Calculated properties

Crystal	Space group	Case	lab value	Method	Remark	Result
TiNBr	R-3m	-	-	rev-vdW-DF2	-	shear modulus (Hill average) 22.98 GPa; Young's modulus (Hill average) 60.33 GPa; elastic constant C11 165.6 GPa; elastic constant C12 69.04 GPa; elastic constant C13 16.59 GPa
RbLiZnTe2	I-4m2	on the lattice of KLiZnTe2	-	PET-OMAD-S (machine-learned potential)	-	shear modulus (Hill average) 14.87 GPa; Young's modulus (Hill average) 37.70 GPa; elastic constant C11 57.27 GPa; elastic constant C12 11.88 GPa; elastic constant C13 17.27 GPa; elastic constant C33 38.77 GPa
Cs₄KCuO₂Te	P4/mmm	-	-	DFT-PBEsol	-	shear modulus (Hill average) 7.50 GPa; Young's modulus (Hill average) 20.06 GPa; elastic constant C11 36.59 GPa; elastic constant C12 8.61 GPa; elastic constant C13 13.45 GPa
La₂CI₂	P-3m1	on the lattice of Y2CI2	-	r2SCAN+D3(BJ)	-	shear modulus (Hill average) 31.43 GPa; Young's modulus (Hill average) 82.89 GPa; elastic constant C11 121.2 GPa; elastic constant C12 58.33 GPa; elastic constant C13 48.52 GPa
YbHOSe	P2₁/m	-	-	DFT-PBEsol	4f levels left out	shear modulus (Hill average) 29.34 GPa; Young's modulus (Hill average) 77.64 GPa; Poisson's ratio (Hill average) 0.323; longitudinal speed of sound in a polycrystal 3.936 km/s; transverse speed of sound in a polycrystal 2.011 km/s
In₄SiC₄	P6₃mc	-	-	DFT-PBEsol	-	shear modulus (Hill average) 60.62 GPa; Young's modulus (Hill average) 154.5 GPa; elastic constant C11 215.0 GPa; elastic constant C12 100.2 GPa; elastic constant C13 56.01 GPa; elastic constant C33 185.8 GPa
KAu₂AsO₄	I222	-	-	DFT-PBEsol	-	shear modulus (Hill average) 7.95 GPa; Young's modulus (Hill average) 21.93 GPa; Poisson's ratio (Hill average) 0.379; longitudinal speed of sound in a polycrystal 2.422 km/s; transverse speed of sound in a polycrystal 1.068 km/s
α-cristobalite GeO2	P41212	-	GeO2 (amorphous, vitreous): Young's modulus 45 GPa (77 K); GeO2 (tetragonal, P42/mnm): shear modulus 150 GPa	PET-OMat-S (machine-learned potential)	-	shear modulus (Hill average) 23.81 GPa; Young's modulus (Hill average) 50.22 GPa; elastic constant C11 43.73 GPa; elastic constant C12 6.40 GPa; elastic constant C13 8.56 GPa; elastic constant C33 35.14 GPa